initially clean monoclinic HfO2(-111) with 3.1 × 10¹⁴ O atoms per cm² replaced, each by 2 F atoms, 1.31 nm² surface cell | HSE06//r²SCAN+rVV10 | Ev of the slab relative to E_vac: -8.12 eV | E_CBM − E_vac of the slab: -2.53 eV
hydroxylated monoclinic ZrO2(001), with 7.5 bridging OH per nm², reaction O-H* + ZrCp(NMe2)3 → O-Zr(C5H5)(NMe2)2* + HNMe2 (first ligand exchange), 1.07 nm² cell | HSE06-D3(BJ)//r²SCAN+rVV10 (remark: r2SCAN+rVV10 missed its lab check on barriers) | activation energy with respect to the adsorbed reactant: 0.14 eV | relative energy of the transition state (zero = separated reactants): -1.42 eV | energy barrier of the reverse surface reaction, from adsorbed products: 0.24 eV
SiO2/Si0.5Ge0.5(001) strained to Si, Si dangling bond (backed by two Si and one Ge) (charge -1; 0.5 Å into the Si0.5Ge0.5 from the interface; nearest its centre are Si at 0.0 Å, Si at 2.4 Å and Si at 2.4 Å) in a stack | PBEsol on HSE06 geometries (remark: atoms' shifts narrowly missed their lab check; one small model of the interface; the alloy is an ordered stand-in) | defect-induced Ge 2p core-level binding-energy shift without final-state effects, for an individual atom 4.0 Å from the defect centre: -0.35 eV | mean initial-state Si 2p core-electron binding energy shift (ΔCEBE) induced by the defect on 3 atoms lying 4.0 Å from its centre: -0.35 eV | defect-induced O 1s core-level binding-energy shift without final-state effects, for an individual atom 4.2 Å from the defect centre: -0.29 eV
the reaction Ru(dmpd)* + O* → Ru(CH3C(CH2)CHC(CH2)CH2)* + OH* on Ru(10-15), dmpd: 2,4-dimethylpentadienyl | r²SCAN+rVV10//rev-vdW-DF2 (remark: the same calculation in rev-vdW-DF2 missed its lab check) | activation barrier with respect to the separately adsorbed reactants: 1.84 eV